First-principles data

## amorphous In-Zn oxide (In:Zn = 5:1), O atom (bonded to 3 In and 1 Zn; 2.91 Å from the defect) at an O vacancy holding one H (charge +1; as H on metal; the missing O was bonded to 3 In; nearest metals In at 1.9 Å, In at 2.0 Å, In at 2.1 Å, Zn at 3.5 Å and In at 3.5 Å)
HSE06 on r²SCAN geometries results
remark: such values missed their lab check; a learned potential made the glass; the sign means little, as η is near 1
¹⁷O quadrupolar coupling constant C_Q: 1.84 MHz

## HfZrO<sub>4</sub> (Pc, monoclinic), Fe dopant on a Hf site, total magnetic moment 6 μB for q = 0 and 5 μB for q = -1
DD-r²SCAN results
remark: the same atoms are lower as another defect; the spin is unsure; the host also self-traps holes; such values missed their lab check
vertical PL energy, valence band hole captured by the defect at q = -1: 0.11 eV
vertical photoionisation energy for hole release from charge state 0: 2.66 eV

## formation of NiH(CH<sub>3</sub>)Cl<sub>2</sub> from NiCl<sub>2</sub> and CH<sub>4</sub> by gas-phase oxidative addition
r²SCAN-D4//ωB97X-D3(BJ) results
remark: the same calculation in ωB97M-V missed its lab check on activation energies
transition-state enthalpy relative to the separated reactants at 298 K for the triplet pathway: 211.9 kJ mol⁻¹

## non-crystalline Zn<sub>2</sub>SiO<sub>4</sub>, reaction Si-O + NH3 → Si-NH2 + H-O of one molecule with one Si-O bond, mean value for 3 representative bonds
PBE0-D3(BJ) on r²SCAN+rVV10 geometries results
remark: the same calculation in r2SCAN+rVV10 missed its lab check on reaction energies; a learned potential made the glass; the search is unsure in glasses with a metal; at some sites the attacked bond doesn't fully break
E(product) − E(empty glass) − E(free molecule): 1.36 eV

## surface reaction MoF<sub>5</sub>_ads → MoF<sub>4</sub>_ads + F_ads on Mo(110) with 7.1 × 10¹⁴ cm⁻² of preadsorbed CH<sub>3</sub>, supercell area of 1.12 nm²
rev-vdW-DF2 results
remark: the barrier may be too high, as the path starts above the reactants' lowest state
d(Mo–F) at the transition state for the bond being cleaved: 2.47 Å
abs(ν<sub>imag</sub>) at the TS, rigid slab: 80 cm⁻¹
Bader charge on the adsorbate in the transition state (net): -1.83 e
ΔZPE‡ (forward): -0.02 eV

## CCCHC(CF)O on the Al/Cu-terminated (101) facet of the θ phase of CuAl<sub>2</sub>
rev-vdW-DF2 results
smallest bond length between C of the adsorbate and Al of the surface: 1.98 Å
smallest bond length between C of the adsorbate and Cu of the surface: 2.02 Å
smallest bond length between O of the adsorbate and Al of the surface: 1.88 Å
max. C-C bond length (adsorbate): 1.42 Å
r(C–H) within the adsorbate: 1.09 Å
r(C–O) within the adsorbate: 1.40 Å

## SiO2 on 4H-SiC(11-20), C atom (bonded to 3 Si at 1.84 to 1.85 Å; 2.3 Å from the defect's centre; 2.2 Å into the 4H-SiC from the interface) at a Si vacancy with added 2 H (charge -1; spin moment 1 μB; 2.1 Å into the 4H-SiC from the interface) in a stack
PBEsol ΔSCF on HSE06 geometries results
remark: atoms' shifts narrowly missed their lab check; one small model of the interface; the mean of any spin-split line; includes a move of the unpaired electrons, which photoemission may not show
defect-induced shift in the C 1s binding energy of the same atom: -1.62 eV

## clean Ir(111) surface, Cl atom (bonded to Ta) of intact adsorbed TaCl5, adsorbate coverage of 0.98 per nm²
RPBE ΔSCF on r²SCAN+rVV10 geometries results
remark: not checked against measurements; a charge-transfer final state, so the main line may lie higher
ΔE<sub>B</sub>(Cl 2p3/2) + Φ(adsorbate-free surface), relative to the average over 5 Cl bonded to Ta in gaseous TaCl<sub>5</sub>: -2.51 eV